DFT results

Q: What does r²SCAN+rVV10 give for SiSe$_2$ [Fdd2, orthorhombic]?
A: The K$_0$ is 23 GPa.

Task: estimate the r²SCAN+rVV10 result for cubic PbBaO$_3$ [Pm$\bar{3}$m, cubic].
Answer: K$_0$ 126 GPa

Q: What does r²SCAN+rVV10 give for BaCa2Pd [Cmcm]?
A: The K$_0$ is 21 GPa.

Q: What does r²SCAN+rVV10 give for NiCN$_2$ [R$\bar{3}$m, rhombohedral]?
A: The K$_0$ is 140 GPa.

Task: estimate the r2SCAN result for Ni$_2$NdSrGe$_4$ [Amm2, orthorhombic].
Answer: K$_0$ 91 GPa

Q: What does r2SCAN give for Al$_7$MnBe$_8$Si$_8$N$_{24}$ [P1, triclinic]?
A: The K$_0$ is 209 GPa.

Task: estimate the r²SCAN+rVV10 result for NaAsS$_2$ [P2$_1$/c, monoclinic].
Answer: K$_0$ 23 GPa

Q: What does r²SCAN+rVV10 give for Ti2WIn [P4/mmm]?
A: The K$_0$ is 150 GPa.

Task: estimate the r²SCAN+rVV10 result for PdBiTe [P2$_1$3, cubic].
Answer: K$_0$ 85 GPa

Task: estimate the r²SCAN+U result for Mn$_3$P$_2$O$_8$ [P2$_1$/c, monoclinic].
Answer: K$_0$ 90 GPa

Task: estimate the r²SCAN+rVV10 result for SrCoSi [P4/nmm].
Answer: K$_0$ 44 GPa

Task: estimate the r²SCAN+D4 result for ZrH$_2$P$_2$O$_6$ [P$\bar{3}$m1, trigonal].
Answer: K$_0$ 41 GPa